CaYPt4In2 (P-6m2), (11-20) surface, 6.8 Å film; HSE12; work function: 3.82 eV
cubic Pd2CuAs (Fm-3m), neutral Pd_As center, 32-atom cell, from the pure elements; HSE06 (remark: doubtful: it includes the strain energy of another functional's geometry); defect formation energy: 0.38 eV